Calculated properties

| crystal | space group | case | method | remark | result |
|---|---|---|---|---|---|
| GaN | P63mc | ordered alloy with Cd on 1 of 8 Ga sites, wurtzite structure, neutral Ga7CdN8 cell of symmetry P3m1, in shear on (10-10) along [-12-10], other stresses relaxed | r²SCAN | run without spin, though a magnetic state lies lower at the highest stress | deformation energy (21% strain in shear) 124.4 meV/atom; deformation energy (24.5% strain in shear) 165.0 meV/atom; deformation energy (28% strain in shear) 206.8 meV/atom |
| amorphous InGaZnO_x (In/Ga/Zn molar ratio 1/1/2) | - | In atom (neighbours O at 2.06, 2.12, 2.13, 2.13 and 2.27 Å; nearest metal Zn at 2.90 Å), pristine, quenched model 2 | r²SCAN | not checked against measurements; a learned potential made the glass | initial-state contribution to the In 1s binding energy shift from the average over In atoms in the defect-free film -0.22 eV |
| amorphous SiO2 with 4.1 OH per nm² | - | etch step (*O)3Si(OH) + COF2(g) → (*O)3SiF + COF(OH)(g) (COF2 replacing OH), at a site where one Si atom starts bonded to O at 1.59, O at 1.61, O at 1.64, O at 1.65 Å, 1.45 nm² cell | HSE06-D3(BJ)//r2SCAN+rVV10 | not checked against measurements; one patch of a glass that a learned potential made; one site of one small amorphous model; the surface is metastable, as it has a lower form | E$_{ads}$ before reaction (negative = bound) -0.43 eV; reaction energy ΔE = E(separated products) − E(separated reactants) -0.69 eV; reaction energy before product desorption, relative to the separated reactants -1.07 eV; product desorption energy 0.38 eV |
| β-Si$_{3}$N$_{4}$ | P6$_{3}$/m, hexagonal | C$_\text{Si}$-P$_\text{Si}$ associate, charge +1, atom: N with 1 P at 1.55 Å and 1 Si at 1.67 Å, 1.5 Å from the defect | r2SCAN ΔSCF | such values missed their lab check | N 1s binding energy shift with respect to the corresponding site in the pristine bulk -0.70 eV; ΔE$_{B}$(N 1s) relative to the perfect-crystal N site average -1.00 eV; initial-state component of the nitrogen 1s XPS chemical shift, referenced to the same crystallographic site in the defect-free host -0.59 eV; screening contribution to the N 1s binding-energy shift with respect to the corresponding site in the pristine crystal -0.11 eV |
| Al$_{0.67}$Sc$_{0.33}$N, layered hexagonal, buckling suppressed by constraint, La dopant on 8.33% of cation sites | - | fully relaxed Al$_{28}$Sc$_{16}$La$_{4}$N$_{48}$ supercell, one special quasi-random structure | HSE06 on r2SCAN+rVV10 geometries | this method missed its lab check | calculated VBM–CBM gap (counting any defect levels) 2.26 eV |
| amorphous In-Ga-Zn oxide (In:Ga:Zn = 2:2:1) | - | O atom (bonded to 2 Ga and 1 Zn at 1.86 to 1.99 Å), defect-free, quenched sample 4 | LAK on r2SCAN geometries | such values missed their lab check; a learned potential made the glass | ¹⁷O QCC (C_Q) 5.13 MHz |
| amorphous InGaZnO$_{4}$ with a low mass density of 5.24 g cm⁻³ | - | O atom (bonded to 2 Ga and 1 Zn; 3.52 Å from the defect) at an O vacancy holding one H (charge -1; as H on metal; the missing O was bonded to 1 In and 2 Zn; nearest metals Zn at 1.9 Å, In at 2.4 Å, Zn at 2.8 Å, Ga at 3.2 Å and Ga at 3.4 Å) | LAK on r2SCAN geometries | such values missed their lab check; a learned potential made the glass; metals trap two of the electrons, and in HSE06 such forms are almost never as stable as charge +1 | ¹⁷O QCC (C_Q) 3.73 MHz |
| reaction C2* → 2 C* on Ni/Si-terminated NiSi(010) (axes b < a < c) | - | - | RPBE//rev-vdW-DF2 | not checked against measurements; the surface itself rearranges | surface reaction energy ΔE, each adsorbate in its own cell 0.03 eV |
| the gas-phase dissociative ionization e⁻ + FSO3H → OSFO2⁺ + H + 2 e⁻ | - | parent molecule: fluorosulfonic acid | PBE0-D3(BJ)//ωB97X-D3(BJ) | not checked against measurements | thermochemical threshold E$_{th}$(0 K) 17.28 eV |
| isolated system of one neutral lithium atom and one neutral sodium atom | - | energies in the center-of-mass system, collision at zero impact parameter, lowest state found | scalar-relativistic MP2 | not checked against measurements | distance of closest approach at 1000 eV 0.1811 Å; distance of closest approach at 3000 eV 0.0927 Å |
| dissociation of adsorbed CH$_{3}$CHC(CH)CHCHCH into adsorbed CHCHCHCCH and CH$_{3}$CH on the Si-terminated CoSi$_{2}$(111) surface | - | - | r2SCAN+rVV10//rev-vdW-DF2 | not checked against measurements | surface reaction energy ΔE, each adsorbate in its own cell -0.05 eV |
| amorphous HfO$_{2}$ with 6.7 OH/nm² | - | reaction O-H* + HfCp(NMe2)3 → O-Hf(C5H5)(NMe2)2* + HNMe2 (HfCp(NMe2)3 = (cyclopentadienyl)tris(dimethylamido)hafnium) at a full inhibitor layer of methanethiol (bound by MeSH + OH* → CH3S* + H2O; 3.3 per nm²), less one molecule per cell,, simulation cell cross-section 1.19 nm² | HSE06-D3(BJ)//r2SCAN+rVV10 | not checked against measurements; one patch of a glass that a learned potential made | energy of the transition state with respect to the separated reactants -1.05 eV; E$_{TS}$ − E$_{IS}$, with the adsorbed state as initial state (IS) 0.46 eV; ΔE$_{TS}$, inhibited minus uninhibited surface, each at its best site 0.70 eV; net reaction energy with reactants and products at infinite separation -1.33 eV |
| bare W(110) surface | - | bis(cyclopentadienyl)dimethylhafnium adsorbed on a full inhibitor layer of ethanol (bound by EtOH → C2H5O* + ½ H2; 6.7 per nm²), less one molecule per cell,, simulation cell cross-section 1.48 nm² | r2SCAN+rVV10 | not checked against measurements; the reference layer relaxed to a lower form | energy of molecular adsorption, with negative values meaning bound -0.70 eV |
| gas-phase reaction of Ni(PF$_{3}$)$_{3}$ with HCl giving the oxidative-addition product NiHCl(PF$_{3}$)$_{3}$ | - | - | PBE0-D3(BJ)//ωB97X-D3(BJ) | the same calculation in ωB97M-V missed its lab check on activation energies | enthalpy of the singlet transition state relative to the separated reactants at 298 K 1.1 kJ mol⁻¹ |
| gaseous C6H5Br | - | name: bromobenzene | CCSD(T)//ωB97X-D3(BJ) | - | vertical IP 9.14 eV; adiabatic ionisation energy 8.97 eV |
| Σ73 (830)[001] symmetric tilt grain boundary in fcc Cu | - | - | r2SCAN + Landauer transport | this method missed its lab check | area-normalized resistance 0.154 fΩ m²; mean electron reflectance 15.0 %; area-normalised Landauer conductance, G/A 0.9765 ×10¹⁵ S/m² |
| splitting of a free Zn(SiCl$_{3}$)Cl molecule into neutral Zn(SiCl$_{3}$) and Cl fragments | - | - | B2GP-PLYP-D3(BJ)//ωB97X-D3(BJ) | not checked against measurements | bond strength (BDE, 0 K) 4.41 eV |
| bare Ru(0001) surface | - | reaction RuO4 → RuO3* + O* at a full inhibitor layer of 1,3-dimethylimidazol-2-ylidene (bound by IMe → C5H7N2* + ½ H2; 3.8 per nm²), simulation cell cross-section 1.57 nm² | r2SCAN+rVV10 | not checked against measurements; from a constrained structure, not a true saddle; the inhibitors move aside, over an unknown barrier; the top may be a constrained point on the way into the layer | energy of the transition state with respect to the separated reactants -2.52 eV; ΔE$_{TS}$, inhibited minus uninhibited surface, each at its best site 2.74 eV |
| B on Si's site with added H near the interface of amorphous SiO$_{2}$ on amorphous InGaZnO$_{4}$ (model 2) | - | 3.0 angstroms inside the SiO$_{2}$ (amorphous) from interface 1 | HSE06 | one site in one model; this method missed its lab check | Fermi contact coupling of 17O at the atom carrying the most spin, charge state +1 -41.4 MHz |
| an isolated pair of neutral Be and Ca atoms | - | lowest electronic state found, relative to the separate atoms | scalar-relativistic Hartree-Fock | not checked against measurements | interaction potential at an internuclear distance of 1.3 Å 11.07 eV; interaction potential at an internuclear distance of 1.4 Å 8.524 eV; interaction potential at an internuclear distance of 1.5 Å 6.752 eV; interaction potential at an internuclear distance of 1.6 Å 5.442 eV; interaction potential at an internuclear distance of 1.8 Å 3.614 eV; interaction potential at an internuclear distance of 2 Å 2.481 eV |
| polar Pca2₁ phase of HfO$_{2}$ with 6.25 cat.% La and 6.25 cat.% Ta | - | unstressed, one Hf$_{28}$La$_{2}$Ta$_{2}$O$_{64}$ SQS, uniform polarization inversion, polar → tetragonal → reversed polar | r²SCAN | the same calculation in r2SCAN+rVV10 missed its lab check; real films switch at far lower fields | ideal coercive field from the steepest point of the switching energy profile, forward 12.8 MV/cm; ideal coercive field from the steepest point of the switching energy profile, backward 13.9 MV/cm |
| Cl GB diffusion in bcc Mo (along the Σ3(112)[1$\bar{1}$0] STGB) | - | - | r²SCAN | this method missed its lab check | segregation energy relative to the most stable site in bulk Mo (negative = favourable) -0.63 eV |
| dissociative electron capture by gaseous VI$_{2}$ to give VI⁻ and atomic iodine | - | - | B2GP-PLYP-D3(BJ)//ωB97X-D3(BJ) | not checked against measurements; a ground state's spin is unsure | thermochemical threshold E$_{th}$(0 K) 2.14 eV |
| amorphous InGaZnO_x (In/Ga/Zn molar ratio 4/2/3) | - | Zn atom (bonded to 4 O at 1.89 to 2.11 Å), pristine, quenched model 3 | r²SCAN | such values missed their lab check; a learned potential made the glass; the sign means little, as η is near 1 | C_Q(⁶⁷Zn) -25.1 MHz; η$_{Q}$ 0.98 |